At the HSE06 level, Sb substituting for La in hexagonal La2O3 [P-3m1, no. 164] (charge -1, spin 1/2, about Cs symmetry, nucleus: La with 7 O at 2.33 to 2.79 Å, 3.93 Å from the atom with the most spin) (remark: this charge is never the stable one; the isotropic part lacks core polarization) shows a smallest-magnitude principal value of the HFC tensor A(¹³⁹La) of 5.41 MHz, an intermediate-magnitude principal value of the HFC tensor A(¹³⁹La) of 5.67 MHz and a largest-magnitude principal value of the ¹³⁹La hyperfine tensor of 10.7 MHz.